DFT results

DFT (r2SCAN) run on SrCaSn2O6 in Fm-3m, at 2.5 GPa finished: average volume per atom = 13.1 Å³ per atom
rev-vdW-DF2 run on ordered MoSe₀.₅Te₁.₅ in P3m1, +0.8% uniaxial strain along [0001] finished: average volume per atom = 24.2 Å³ per atom